Compound & Symmetry & Functional & Remark & Volume [Å³/atom] \\
\hline
SnZn$_3$O & Pm$\bar{3}$m & r2SCAN & doubtful & 16 \\